First-principles data

When orthorhombic GdTiO₃ is calculated with r2SCAN+U, the effective density of states in the valence band at 300 K is 7.4e+20 cm⁻³ and the spacing between the uppermost valence band and the next one of like spin is 0.00 eV.

We ran r2SCAN+rVV10 on super-Cmcm InSb and found that its unscreened Drude plasma energy is 6.11 eV, its smallest principal value of unscreened ħω_p is 3.63 eV, its lowest bulk plasmon energy is 13.56 eV, its localized surface plasmon resonance quality factor −ε_1/ε_2 at 633 nm is 0.23, its total solar absorptance of an opaque surface is 29 % and its VLT (10 nm film) is 10 %.

When ScNi₂In (P6₃/mmc, No. 194) is calculated with DFT (r2SCAN), the N_3d(E_F) of Sc in states/(eV·Sc atom) is 0.78, the N_3d(E_F) of Ni in states/(eV·Ni atom) is 0.60, the N_5s(E_F) of In in states/(eV·In atom) is 0.041 and the N_5p(E_F) of In in states/(eV·In atom) is 0.67.

We ran r2SCAN+rVV10 on VO₃ (C2/m, No. 12) and found that its C11 is 157 GPa, its C12 is 83.4 GPa, its C13 is 9.2 GPa, its C22 is 205 GPa, its C23 is 12.3 GPa and its C33 is 12.8 GPa.

We ran DFT (r2SCAN) on Pd8ZnSi2 (C2/m) and found that its Im ε_inter at ħω = 0.5 eV is 70, its Im ε_inter at ħω = 0.75 eV is 46, its Im ε_inter at ħω = 1 eV is 26, its Im ε_inter at ħω = 1.25 eV is 20, its Im ε_inter at ħω = 1.5 eV is 19 and its Im ε_inter at ħω = 2 eV is 16.

When Ru₂MnSn (P4/mmm, No. 123) is calculated with DFT (r2SCAN), the ΔE_f is -0.2 eV/atom.

When CsNdZnSe3 (Cmcm) is calculated with r2SCAN+rVV10, the shortest Zn–Se bond length is 2.43 angstrom, the shortest Nd–Se bond length is 2.93 angstrom and the shortest Cs–Se bond length is 3.61 angstrom.

When Na2Mg2RuH8 (Pbam) is calculated with r2SCAN shifted to the HSE06 gap, the static index of refraction (electronic only) is 1.89, the high-frequency dielectric constant is 3.55, the n(589 nm) is 1.93, the zero-frequency electronic birefringence Δn(0) is 0.106, the birefringence at 589 nm is 0.118 and the V_d is 28.

We ran DFT (r2SCAN) on HfVCo (Imma, No. 74) and found that its Hf 5d orbital occupancy per atom is 3.2, its centroid of the occupied Hf 5d PDOS (E_F = 0) is -2.18 eV, its V 3d orbital occupancy per atom is 4.0, its centroid of the occupied V 3d PDOS (E_F = 0) is -1.78 eV, its Co 3d orbital occupancy per atom is 7.8 and its centroid of the occupied Co 3d PDOS (E_F = 0) is -2.13 eV.

We ran r2SCAN+U on MnNpBr₅ (C2/c, No. 15) and found that its Mn 3d orbital occupancy per atom is 5.2, its occupied Mn 3d band center relative to the valence band maximum is -3.99 eV, its Np 6d orbital occupancy per atom is 1.7, its Np 5f orbital occupancy per atom is 4.2, its occupied Np 5f band center relative to the valence band maximum is -0.54 eV and its Br 4p orbital occupancy per atom is 5.4.

When MnRu5Ga4 (P4/mmm) is calculated with DFT (r2SCAN), the DOS at the Fermi level is 0.64 per eV per atom.

When Ba₂PdAu₄Ga₃ (P4̄m2, No. 115) is calculated with DFT (r2SCAN), the bandgap calculated with spin–orbit coupling (SOC) is 0.00 eV.

When RbPbNpCl₆ (P3̄1c, No. 163) is calculated with r2SCAN+rVV10, the absolute local spin moment on Np including SOC is 3.55 Bohr magnetons and the net μ_spin (SOC) is 3.87 μB per formula unit.

When NbIrSe₄ (Pmn2₁, No. 31) is calculated with r2SCAN+rVV10, the electron mass parallel to the a-axis is 0.37 m_e, the effective mass of electrons along the crystallographic b axis is 4.1 m_e and the m_e*[001] is 15 m_e.

When Cu₉ZnAl₂ (P4/mmm, No. 123) is calculated with DFT (r2SCAN), the avg. Bader charge (Cu) is -0.38 e, the avg. Bader charge (Zn) is 0.22 e and the avg. Bader charge (Al) is 1.62 e.

We ran DFT (r2SCAN) on Sc₂Ag₃In₃ (Pmmm, No. 47) and found that its ε′(633 nm) is -3.3 and its dielectric loss factor ε″ at 633 nm wavelength is 11.